Calculated properties

| Crystal | System | Theory | Remark | Result |
|---|---|---|---|---|
| the gas-phase reaction Ga(acac)3 + NH3 → Ga(NH2)(acac)2 + Hacac | acac: acetylacetonato | r2SCAN-D4//PBE0-D3(BJ) | not checked against measurements | reaction enthalpy at 298 K 91.2 kJ/mol |
| gas-phase reaction Al(CH3)2Cl + CH3OH → Al(CH3O)(CH3)2 + HCl | - | ωB97M-V//ωB97X-D3(BJ) | - | reaction enthalpy at 298 K 28.1 kJ/mol; Gibbs energy of reaction at 100 °C and 1 bar 34.2 kJ/mol; Gibbs energy of reaction at 200 °C and 1 bar 36.0 kJ/mol; Gibbs energy of reaction at 300 °C and 1 bar 37.8 kJ/mol; Gibbs energy of reaction at 400 °C and 1 bar 39.5 kJ/mol |
| the gas-phase reaction AlH2(N(CH3)2) → AlH2 + N(CH3)2 | - | optB88-vdW//PBE0-D3(BJ) | not checked against measurements | reaction enthalpy at 298 K 378.9 kJ/mol |
| the gas-phase reaction La(OiPr)3 → La(OH)(OiPr)2 + propene | - | ωB97M(2)//PBE0-D3(BJ) | not checked against measurements | reaction enthalpy at 298 K 66.8 kJ/mol |
| gas-phase reaction SbH2(NH2) → SbH + NH3 | - | ωB97M-V//PBE0-D3(BJ) | not checked against measurements | reaction enthalpy at 298 K 65.4 kJ/mol; Gibbs energy of reaction at 298 K and 1 bar 30 kJ/mol; Gibbs energy of reaction at 500 K and 1 bar 5 kJ/mol; Gibbs energy of reaction at 700 K and 1 bar -18 kJ/mol |
| gas-phase reaction InH2(NiPr2) → InH2(NHiPr) + propene | - | PBE0-D3(BJ) | not checked against measurements | reaction enthalpy at 298 K 72.6 kJ/mol; reaction entropy at 298 K and 1 bar 191 J/(mol K) |
| the gas-phase reaction Al(N(CH3)2)2(dmap) → Al(CH3N(CH2)CH2CH(CH3)O)(N(CH3)2) + HN(CH3)2 | dmap: 1-dimethylamino-2-propoxide | r2SCAN-D4//PBE0-D3(BJ) | not checked against measurements | reaction enthalpy at 298 K 190.7 kJ/mol |
| gas-phase protolysis Pt(MeCp)(CH3)3 + HN(CH3)2 → Pt(N(CH3)2)(MeCp)(CH3)2 + CH4 | - | r2SCAN-D4//ωB97X-D3(BJ) | the same calculation in ωB97M-V missed its lab check on transition metals' reaction enthalpies | reaction enthalpy at 298 K 11.1 kJ/mol |
| the gas-phase reaction SiMe3(OMe) + HF → SiMe3F + MeOH | - | ωB97M-V//PBE0-D3(BJ) | not checked against measurements | reaction enthalpy at 298 K -45.9 kJ/mol; Gibbs energy of reaction at 298 K and 1 bar -50 kJ/mol; Gibbs energy of reaction at 500 K and 1 bar -53 kJ/mol; Gibbs energy of reaction at 700 K and 1 bar -56 kJ/mol |
| the gas-phase reaction CrO2Cl2 + H2O → CrO2Cl(OH) + HCl | - | r2SCAN-D4//PBE0-D3(BJ) | not checked against measurements | reaction enthalpy at 298 K 14.5 kJ/mol |
| gas-phase reaction cyclo[CH(SiI3)CHCHCHCH] → cyclo[CH(SiI2)CHCHCHCH] + I | - | optB88-vdW//PBE0-D3(BJ) | not checked against measurements | reaction enthalpy at 298 K 269.2 kJ/mol |
| the gas-phase reaction MoOBr4 → MoBr4 + O | - | PBE0-D3(BJ) | not checked against measurements | reaction enthalpy at 298 K 427.1 kJ/mol; reaction entropy at 298 K and 1 bar 144 J/(mol K) |